{"compound": "CsPdBr3", "space_group": "P21/c", "system": "Se on Br's site", "method": "r2SCAN+rVV10", "Huang–Rhys parameter S of the defect center": 24.8}
{"compound": "CsTaV2O8", "space_group": "P2_1/m, #11", "system": "N on the O site", "method": "r²SCAN", "Huang–Rhys parameter S of the defect center": 15.7, "acceptor-related photoluminescence bandwidth (room temperature) [eV]": 0.64}